DFT results

| Formula | Symmetry | Functional | Remark | Formation energy from the elements [eV/atom] |
|---|---|---|---|---|
| Mo3W3Pt2 | R32 | SevenNet-l3i5 (machine-learned potential) | - | -0.10 |
| Li2CaThTe4 | P2/m | DFT-HSE06 | - | -1.41 |
| Cu2HgSnTe4 | I-42m | DFT-PBEsol | - | -0.12 |
| Pt2Ni2Cu3Ru | Fmmm | DFT-r2SCAN | - | 0.03 |
| Co2Ni2AsP | Imma | DFT-PBEsol | - | -0.44 |
| Bi2STeBr2 | P3m1 | DFT (LDA) | - | -0.64 |
| ZrSnPtSe6 | Cm | r2SCAN+D3(BJ) | - | -0.79 |
| ZnCd3Zr4Bi4 | I4mm | r2SCAN+SOC | - | -0.29 |
| PtNi3Al4 | Cmmm | DFT-PBEsol | - | -0.74 |
| W3Ru5 | P-6m2 | DFT-HSE06 | doubtful: it includes the strain energy of another functional's geometry | 0.12 |
| KRhO2 | Fd-3m | DFT-r2SCAN | - | -1.26 |
| Ge2GaSbSe5 | R3m | optB86b-vdW | doubtful: it includes the strain energy of another functional's geometry | -0.29 |
| HfVSi2O7 | C2 | DFT-r2SCAN | - | -3.07 |
| SrRuP | P4/nmm | GAM | - | -0.66 |
| AlBiO4 | P3121 | DFT (LDA) | - | -1.58 |
| YCuZnAl2 | I4mm | r2SCAN+SOC | - | -0.49 |
| ZrCoNiSi2 | I-4m2 | PET-OMat-S (machine-learned potential) | - | -0.79 |
| Ti3ZnN2 | P63/mmc | DFT-PBEsol | - | -1.41 |
| Mg2Zn4SeTe5 | P3m1 | DFT-r2SCAN | - | -0.74 |
| K2ThCl4IBr | Cm | r2SCAN+rVV10+SOC | - | -2.29 |
| CaRu2As2 | I4/mmm | DFT-r2SCAN | - | -0.74 |
| TiMoInC | P63mc | DFT-r2SCAN | - | -0.51 |
| SnPt2S2Se4 | C2 | r2SCAN+D3(BJ) | - | -0.49 |
| In3GaSe4I4 | P1 | r2SCAN+D3(BJ)-ATM+SOC | doubtful: it includes the strain energy of another functional's geometry | -0.76 |